Task: estimate the GGA-PBEsol result for monolayer HfOCl2 in the NbOI2 structure (without the polar distortion, at its own equilibrium lattice) (remark: not checked against measurements; it has no polar well).
Answer: energy relative to the polar phase 0.0 meV per 8-atom cell

Q: What does DFT-LDA give for a stack of two antiparallel GeI2 monolayers slipping from the AbC AcB to the AbC BaC stacking sequence (stacking written from the bottom layer up, anion sites capitalized) (remark: not checked against measurements)?
A: The shear-type domain boundary energy (Frenkel-Kontorova) is 0.453 eV/nm, the tensile domain wall energy (Frenkel-Kontorova model) is 0.740 eV/nm and the tensile domain wall thickness in the FK model is 4.60 nm.

Q: What does r2SCAN+rVV10 give for an antiparallel bilayer of CdCl2 on GaSe sliding from AbbA BaC to AbbA CbA stacking (sites lettered from the bottom, anions in capitals, strained to a common lattice) (remark: not checked against measurements)?
A: The interlayer sliding barrier out of the AbbA BaC stacking is 13.93 meV per unit cell, the sliding barrier per area (out of AbbA BaC stacking) is 1.132 meV/Å² and the sliding barrier out of AbbA CbA stacking is 11.83 meV per unit cell.

Task: estimate the LAK on r2SCAN geometries result for an In atom (bonded to 5 O; 3.14 Å from the defect) at interstitial H (charge +1; as a hydroxyl; nearest metals Ga at 2.4 Å, In at 2.8 Å, Ga at 2.8 Å, Ga at 3.0 Å and In at 3.1 Å) in In-Ga-Zn oxide (amorphous, 1:4:1 metal atomic ratio) (remark: such values missed their lab check, which had only other elements; a learned potential made the glass).
Answer: C_Q (e²qQ/h) of ¹¹⁵In -146 MHz

Task: estimate the r2SCAN meta-GGA result for tungsten carbide [P-6m2] (WC-type phase, hydrostatically compressed to 8 GPa, then stretched along [2-1-10], other stresses kept at their preload values, stress and strain measured from the preloaded state).
Answer: lateral strain normal to both the tensile axis and [0001] at 30% elongation -13.7 %

Task: estimate the r2SCAN meta-GGA result for a single interstitial Ni atom in a-Hf2Si2O5N2 (charge state +1, averaged over cells) (remark: a learned potential made the glass).
Answer: Bader atomic charge of Ni at the migration starting point 0.72 e, total magnetization at the starting point of the migration path 1 μB, Ni nearest-neighbor distance before migration 2.00 Å and lattice strain energy of the amorphous network before the migration jump 0.70 eV

Task: estimate the PBEsol ΔSCF on r2SCAN+rVV10 geometries result for a Mo atom (bonded to O and 4 Cl) of intact adsorbed MoOCl4 on bare Ge(100), with buckled dimers (p(2×2)) (coverage 0.78 per nm²) (remark: its lab check passed, but had no case like this; its calibration, in a metal, may not carry over; at best metastable, as a reacted form is lower; less sure, as electrons probably drifted into a level that the hole pulls down; less sure for a transition metal in a compound).
Answer: Mo 3d5/2 core ionization energy (relative to the vacuum level of the surface with no adsorbate, calibrated using one experimental peak) 234.73 eV

Task: estimate the PBE0-D3(BJ)//ωB97X-D3(BJ) result for the gas-phase dissociative ionization e⁻ + LaCl3(py) → LaCl2(py)⁺ (rearranged) + Cl + 2 e⁻ (py: pyridine) (remark: not checked against measurements).
Answer: thermochemical threshold at 0 K 10.35 eV

Q: What does RPBE on r2SCAN geometries give for zinc diffusing interstitially in ditungsten carbide [P-31m] (remark: not checked against measurements)?
A: The barrier to migration parallel to the (001) plane is 1.52 eV, the 3D migration barrier is 2.68 eV and the formation energy of the highest transition state for Zn migration, referenced to bulk Zn is 5.88 eV.

Task: estimate the optB88-vdW//rev-vdW-DF2 result for the reaction 2 ZrCp2Cl2(g) + 6 H2(g) + 2 SiH4(g) → ZrSi2(s) + ZrCl4(g) + 10 C2H4(g) (remark: this method missed its lab check, putting depositions too far uphill).
Answer: ZPE-uncorrected reaction energy (electronic energies only) 2.63 eV, reaction free energy ΔG(T = 200 °C, p_i = 1 bar for each gas) 1.65 eV, reaction free energy ΔG(T = 300 °C, p_i = 1 bar for each gas) 1.21 eV and reaction free energy ΔG(T = 400 °C, p_i = 1 bar for each gas) 0.80 eV

Task: estimate the GGA-PBEsol result for perovskite BaTiO3 with 2 La for Ba and 2 Sc for Ti in 8 formula units (one quasi-random cell, stress-free, space group Cm, pseudocubic axes a ≤ b ≤ c) (remark: not checked against measurements; includes local shifts around the defects).
Answer: mean polar displacement Δ_Ti along a 0.094 Å, mean polar displacement Δ_Ti along b 0.094 Å and average Ti polar off-centering along c 0.106 Å

Task: estimate the PBEsol on rescaled r2SCAN geometries result for S at a vacancy trap on the Au sublattice of purple plague [Fm-3m] (vacancy creation plus S insertion beside 8 Al, H2S dissociating to supply S and give off H2, removed Au at the pure element's chemical potential) (remark: not checked against measurements).
Answer: energy of solution ΔE_sol (ZPE not included) 1.59 eV and ZPE-corrected solution energy (ZPE from r2SCAN) 1.48 eV

Q: What does harmonic transition-state theory on rev-vdW-DF2 give for the reaction Mo(C6H6)2* + O* → Mo(cyclo[CCHCHCHCHCH])(C6H6)* + OH* on Mo(111) (remark: this method missed its lab check on barriers; an adsorbate's ring lies on the surface, and has nearly left its metal)?
A: The log10 k_b (s⁻¹ per site, unit coverages) at 300 °C is -23.4.

Task: estimate the DLPNO-CCSD(T)/CBS//B3LYP-D4 plus ωB97M-V/SMD solvation result for the aqueous reaction SiF3(N(CH3)(SiH3)) + H3PO4 → SiH3(NHCH3) + SiF3(OP(O)(OH)2) (solutes in molecular (undissociated) form, 1 M in pure water, implicit solvation only) (remark: checked against only a few measurements).
Answer: G(products) − G(reactants) at 25 °C -12.1 kJ/mol

Task: estimate the HISS result for V_O defect in the interface region of Al2O3 on Ge(001) (6.0 Å into the amorphous Al2O3 from interface 1, the upper (001) face of Ge against Al2O3, at a site bonded to 3 Al, Fermi level at the VBM of Ge, against O2 molecules) (remark: one site in one model; includes a wider rearrangement of the stack; not converged with the cell's size; a lower structure may be missing; not checked against measurements).
Answer: defect formation energy E_f for q = +2 1.39 eV

Q: What does HSE06 hybrid DFT give for a scandium–chlorine defect pair (Sc_Si–Cl_C) in 4H-silicon carbide (4H polytype, charge -1, spin 1/2, on the hexagonal site of C and the quasi-cubic site of Si, about C1 symmetry, nucleus: Sc with 3 C at 2.06 to 2.14 Å and 1 Cl at 2.33 Å, part of the defect, 3.7 Å from the atom with the most spin)?
A: The Voronoi atomic spin population ρ is 0.007 electrons and the integrated d spin density inside the atomic PAW sphere is 0.005 electrons.

Task: estimate the r2SCAN+rVV10 result for wurtzite AlN doped with Si (6.25% of cation sites), charge-compensated by cation vacancies (2.08% of cation sites) ((0001)-oriented film at +2% epitaxial strain, biaxial, one Al44Si3N48 special quasirandom structure, uniform switching through the hexagonal layered (h-BN-type) phase).
Answer: V/N_cation at the transition state 18.57 Å3, (c/a)_TS 1.364 and calculated electronic band gap (at the transition state) 3.86 eV

Q: What does LAK on r2SCAN geometries give for an O atom (bonded to 4 In at 2.12 to 2.39 Å) in amorphous InGaO_x (In/Ga = 3/1) (sample 5, generated by quenching, no defect introduced) (remark: such values missed their lab check; a learned potential made the glass)?
A: The ¹⁷O QCC (C_Q) is 1.02 MHz.

Task: estimate the r2SCAN molecular dynamics result for the recoil ejection of SO2 from the surface of monolayer of MoS2, then modified (added O: 5.7 per nm²) (kick along the outward normal to the group SO2 as a whole, which has 2 S-O and 1 S-Mo bonds to the surface and whose S lies 1.18 Å below the highest atom, 1.40 nm² cell at 0 K, one trajectory after a recoil of 3.316 eV, the departing fragment being the kicked atoms with any ligands that hung on them, less any that have broken away) (remark: may be off, as the trajectory didn't conserve energy well).
Answer: μ of the departing fragment within its integration spheres at 18.86 fs 0.00 μB, μ of the departing fragment within its integration spheres at 51.03 fs 0.00 μB, μ of the departing fragment within its integration spheres at 102.03 fs 0.00 μB and μ of the departing fragment within its integration spheres at 153.03 fs 0.00 μB

Task: estimate the r2SCAN ΔSCF on r2SCAN+rVV10 geometries result for a surface Hf atom (bonded to 6 O, and to Cl of the adsorbate; 1.1 Å below the adsorbate-free surface's top heavy atom) beside the adsorbed product of the step O-H* + AlCl3 → O-AlCl2* + HCl on hydroxylated monoclinic HfO2(001), with 7.6 bridging OH per nm² (coverage 0.95 per nm²) (remark: its lab check passed, but had no case like this; its calibration, in a metal, may not carry over; the product may have lower forms; less sure for a transition metal in a compound).
Answer: Hf 4f7/2 core ionization energy (relative to the vacuum level of the surface with no adsorbate, calibrated using one experimental peak) 21.41 eV

Task: estimate the LC-ωPBE-D3(BJ)/SMD//B3LYP-D4 result for Ge–Ge bond cleavage by water in the Ge cluster model Ge(GeH3)(OH)F-GeH3 in the aqueous phase (in neat water with 3 additional explicit waters, associative route) (remark: this method missed its lab check; the change with temperature is unreliable; ωB97M-V's barriers for Ge and SiGe are far above those from measured etch rates).
Answer: common logarithm of the transition-state theory (TST) rate per bond per second in pure water at 80 °C -11.0 and common logarithm of the transition-state theory (TST) rate per bond per second in pure water at 160 °C -8.3

Task: estimate the DD-PBE0 on HSE06 geometries result for a beryllium–aluminum defect pair (Be_Ga–Al_Ga) in wurtzite gallium nitride (charge 0, spin 1/2, about Cs symmetry, nucleus: Ga with 4 N at 1.94 to 1.95 Å, 4.36 Å from the atom with the most spin, mean of 2 alike) (remark: the isotropic part lacks core polarization).
Answer: isotropic hf interaction constant a of ⁶⁹Ga -5.98 MHz and b(⁶⁹Ga) (axial hf term, A∥ = a + 2b) 0.83 MHz

Task: estimate the G0W0@ωB97X-D3(BJ)//ωB97X-D3(BJ) result for gaseous Si(OMe)3(OiPr) (name: isopropoxytrimethoxysilane).
Answer: vertical ionization energy from occupied level 13 (counted from the HOMO, degenerate levels as one) 15.4 eV, vertical ionization energy from occupied level 14 (counted from the HOMO, degenerate levels as one) 15.5 eV, vertical ionization energy from occupied level 15 (counted from the HOMO, degenerate levels as one) 15.7 eV, vertical ionization energy from occupied level 16 (counted from the HOMO, degenerate levels as one) 16.6 eV, vertical ionization energy from occupied level 17 (counted from the HOMO, degenerate levels as one) 17.0 eV and vertical ionization energy from occupied level 18 (counted from the HOMO, degenerate levels as one) 18.0 eV

Q: What does r2SCAN meta-GGA give for a silicon–magnesium defect pair (Si_N–Mg_Si) in beta-silicon nitride [P63/m] (at the N site with 3 Si neighbors (average distance 1.74 Å), spin moment 0 μB in the +3 charge state and 1 μB in the +2 charge state) (remark: it has rearranged away from the named sites; such energies were too low in their lab check)?
A: The vertical emission energy for radiative electron capture at charge state +3 is 2.15 eV, the optical ionization energy (vertical) for electron detrapping from charge +2 is 4.13 eV, the vertical photoluminescence energy for hole capture at charge +2 is 0.86 eV and the E_opt (vertical), hole photoionization to the valence band from charge +3 is 2.84 eV.